Crystal & Space group & Theory & Lowest q = 0 optical phonon frequency ν_opt (minus sign if imaginary) [cm-1] & Orientationally averaged electronic relative permittivity εr,∞ & Orientationally averaged refractive index in the long-wavelength limit & observed \\
\hline
strontium metasilicate & P212121 & r2SCAN & 54.30 & 2.746 & 1.657 & SrSiO3 (monoclinic): refractive index 1.637 (at 589 nm, larger of two listed indices) \\